Simulation summary

Calculations on Ru2LaSi2N (I4/mmm) with r²SCAN yield a formation energy of -1.03 eV per atom. Calculations on AgAsS (Pnma) with r2SCAN+rVV10 yield a density of 5.18 g/cm³, an energy above competing phases of 30 meV/atom and a cohesive energy of 3.20 eV/atom. With a hydrogen-like model (on r2SCAN+rVV10's band mass), we obtain for Se-site N (N_Se) in Zn4CdTe4Se (Imm2) (remark: a hydrogen-like estimate) a defect's acceptor level, above the valence-band top of 0.04 eV and a defect's deepest level, from the nearer band edge of 0.04 eV. With the study of doping limits (r2SCAN, against HSE06's band edges), we obtain for ordered Mg0.5Zn0.5Se (I-42d) a p-type doping limit above the valence-band top of -0.01 eV, a n-type doping limit below the conduction-band bottom of -0.07 eV and a higher doping limit of -0.01 eV. Calculations on HfBa2O4 (I4/mmm) with DD-RSH-CAM with spin-orbit coupling yield a calculated excess of the least direct gap over the band gap by DD-RSH-CAM of 0.13 eV. Calculations on the TaGe2 (10-11) surface (P6_222) with PBEsol yield a work function of 4.52 eV. With band alignment in G0W0 (on r2SCAN's bands), we obtain for the scheelite-type MoBaO4 (001) surface (I4_1/a) an ionisation energy by G0W0 of 8.47 eV and an electron affinity by G0W0 at the most stable face of 1.98 eV. Calculations on Cd on As's site in monoclinic As2Se3 (P21/c) with r2SCAN+rVV10, against HSE06's band edges yield a defect's donor level, below the conduction-band bottom of 1.45 eV, a defect's acceptor level, above the valence-band top of 0.55 eV and a defect's deepest level, from the nearer band edge of 0.55 eV.